Q: What does DFT (r2SCAN) give for H interstitial in 1:4:1 (In:Ga:Zn) amorphous In-Ga-Zn oxide (H bound to a pair of Ga atoms at distances of 1.63 and 1.65 Å, q = -1, no O closer to H than the one at 2.34 Å) (remark: a learned potential made the glass; this method's wavenumbers just missed their lab check)?
A: The highest harmonic vibrational frequency of H is 2090 cm^-1 and the Bader charge of H is -0.49 e.

Task: estimate the PBEsol on r²SCAN geometries result for the inversion boundary (IDB* model) with (10-10) boundary plane in hexagonal gallium nitride GaN [#186] (2% in-plane biaxial tension (strain)) (remark: not checked against measurements).
Answer: fault energy per unit area 238 mJ/m²

Task: estimate the r²SCAN molecular dynamics result for the recoil ejection of N from the surface of (100) face of TiN with no adsorbed species (kick 25° from the outward normal at a random open azimuth to the N atom, which has 5 N-Ti bonds to the surface and is outermost, 0.71 nm² cell at 0 K, one trajectory after a recoil of 11.89 eV).
Answer: local moment μ_N (within atomic spheres, t = 5.01 fs) 0.00 μ_B, local moment μ_N (within atomic spheres, t = 9.64 fs) 0.00 μ_B, local moment μ_N (within atomic spheres, t = 14.8 fs) 0.00 μ_B, local moment μ_N (within atomic spheres, t = 21.84 fs) 0.98 μ_B, local moment μ_N (within atomic spheres, t = 30.16 fs) 1.37 μ_B and local moment μ_N (within atomic spheres, t = 41.08 fs) 1.58 μ_B

Q: What does r²SCAN+rVV10 give for Hf-alloyed SrTiO3 perovskite with 1 Hf on the Ti sublattice per 4 formula units (biaxially strained (001) film, ε = -2%, space group P4) (remark: not checked against measurements; for one orientation of the dopants)?
A: The strain-induced energy change ΔE from the zero-stress state is 25.9 meV per formula unit and the average in-plane normal stress (positive in tension) is -4.9 GPa.

Q: What does HISS give for O vacancy decorated with 2 H atoms near the amorphous Al2O3/amorphous InGa3Zn2O8 interface (2.6 Å into the a-InGa3Zn2O8 from interface 1) (remark: one site in one model; shallow levels aren't counted; the passivant doesn't stay bonded at the defect; includes a wider rearrangement of the stack; its depth differs with its charge)?
A: The stable charge state at the a-InGa3Zn2O8 VBM is 4 e and the stable charge state at the CBM of amorphous InGa3Zn2O8 is 2 e.

Task: estimate the r²SCAN+rVV10 result for the reaction Al(CH3)3(g) → Al(CH3)2* + CH3* (dissociative adsorption) at the two atoms of one dimer (bare Si and bare Si) on silicon (001)-2x1 passivated with hydrogen except at the sites involved (2.36 nm² surface cell).
Answer: new Al-Si bond length in the product 2.45 Å and new C-Si bond length in the product 1.89 Å

Q: What does harmonic transition-state theory on r²SCAN+rVV10//rev-vdW-DF2 give for the dissociation of adsorbed C2H5 into adsorbed C2H4 and H on Rh(211) (remark: the same calculation in rev-vdW-DF2 missed its lab check on barriers; the slab's lower magnetic state isn't used)?
A: The log10(k1/s⁻¹), forward step, T = 200 °C is 12.3, the log10(k1/s⁻¹), forward step, T = 300 °C is 12.4, the log10(k1/s⁻¹), forward step, T = 400 °C is 12.5 and the log10(k_rev/s⁻¹) at 300 °C, per site at unit coverages is 7.5.

Task: estimate the HISS result for the Ir_Hf defect in monoclinic HfO2 (total spin moment of 1 μB in the -2 charge state and 0 μB in the -3 charge state) (remark: one charge is never the lowest (negative U)).
Answer: ΔQ in the one-dimensional configuration coordinate diagram (-2/-3) 3.50 amu^½ Å and largest atom displacement on changing charge state, -2/-3 0.19 Å

Task: estimate the LAK + Landauer transport result for the Au-rich antiphase boundary on (1 1 1) with displacement vector 1/2[1 0 0] in fluorite AuAl2 (remark: the same calculation in r2SCAN missed its lab check on pure metals' clean boundaries).
Answer: ASR (area-specific resistance) 0.994 fΩ m², average reflection probability R 42.9 % and ballistic Landauer conductance per unit area 0.4312 ×10¹⁵ S/m²

Task: estimate the r²SCAN on HSE06 geometries result for Mg on Si's site in 4H-SiC [P63mc] (4H polytype, charge -1, spin 1/2, on the quasi-cubic site of Si, about Cs symmetry, nucleus: C with 3 Si at 1.85 to 1.86 Å and 1 Mg at 2.18 Å, with the most spin) (remark: in a test radical the isotropic part was over 25% off the all-electron value).
Answer: A_iso(¹³C) 72.0 MHz and ¹³C anisotropic hyperfine parameter b (A∥ = a + 2b) 45.9 MHz

Task: estimate the DFT-PBEsol result for an anatase cell of 24 TiO2 units in which scandium replaces 2 of the titanium atoms and 1 oxygen atom is missing (stress-free Pmm2 phase, lowest-energy configuration sampled, parent anatase axes ordered a ≤ b) (remark: not checked against measurements).
Answer: length of lattice vector a 3.776 Å, b 3.784 Å, length of lattice vector c 9.672 Å and V per formula unit 34.56 Å^3

Q: What does r²SCAN on r²SCAN+rVV10 geometries give for intact adsorbed pyridine on a-SiO2 (4.1 OH/nm²) (at a coverage of 0.69/nm²) (remark: one small patch, and a learned potential made the glass; the surface is metastable, as it has a lower form)?
A: The ΔE_vac relative to the adsorbate-free surface is -0.08 eV.